{"formula": "initially unpassivated aluminum (110) surface with hydrogen adsorbed to an areal density of 1.1 atoms/nm²", "case": "cell area 0.90 nm²", "xc": "r2SCAN+rVV10", "remark": "from a provisional projection", "mean ICOHP of the intact Al–Al back bonds before modification, for surface Al bonded to 1 H of the added atoms [eV]": -2.21, "⟨ICOHP⟩ of intact Al–Al backbonds, after modification, surface Al with 1 added H [eV]": -1.91}
{"formula": "RuAl(110) + 1.0 Cl/nm² (adsorbed on the bare surface)", "case": "cell area 1.00 nm²", "xc": "r2SCAN+rVV10", "remark": "from a provisional projection; r2SCAN+rVV10's magnetism here may be an artefact", "mean ICOHP of the intact Ru–Al back bonds before modification, for surface Ru bonded to 1 Cl of the added atoms [eV]": -1.94, "⟨ICOHP⟩ of intact Ru–Al backbonds, after modification, surface Ru with 1 added Cl [eV]": -1.81}
{"formula": "initially bare α-Al2O3(0001), after adsorbing 0.7 HF per nm²", "case": "1.37 nm² cell", "xc": "r2SCAN+rVV10", "remark": "from a provisional projection", "mean ICOHP of the intact O–Al back bonds before modification, for surface O bonded to 1 H of the added atoms [eV]": -5.83, "⟨ICOHP⟩ of intact O–Al backbonds, after modification, surface O with 1 added H [eV]": -4.07}